Computed values

TiO2(110) (P42/mnm) on a tetragonal TlInTe2(211) substrate; r2SCAN+rVV10 with HSE06 band edges; valence offset (film less substrate) -2.97 eV; conduction offset (film less substrate) -0.51 eV
Fm-3m NiSi2(111) on P-3m1 ZrS2(0001); r2SCAN+rVV10 with HSE06 band edges (remark: this method failed a lab check: a barrier's change between two metals on one substrate); electron barrier 0.21 eV; hole barrier 1.46 eV
hexagonal La(0001) on enargite-type Cu3PSe4(010); r2SCAN+rVV10 (remark: this method failed a lab check: work of separation); work of separation 6.00 J/m²
P63/mmc RhTe(10-11) on C2/m CoGe(001); r2SCAN+rVV10; shortest distance across 2.39 Å; contact potential 0.78 eV